Task: estimate the BEEF-vdW result for PbZrO3 in Pbam.
Answer: net magnetization 0.00 Bohr magnetons per atom